Computed values

We ran DFT (r2SCAN) on Co2PtNi4 [Imm2] and found that its formation energy is -0.03 eV atom⁻¹. We ran mBJ on Sr3As2O8 [R-3m] (fixed Sr3Nb2O8 cell) (remark: doubtful) and found that its orientationally averaged effective hole mass (harmonic average) is 3.342 m_e. We ran DFT (r2SCAN) on Rh5PtNi4 [P3m1] and found that its net spin moment is 0.68 μB per atom. When CTe2 [Cmce] (P = 0.5 GPa) is calculated with r²SCAN+D3(BJ), the volume per atom is 32.2 Å^3/atom.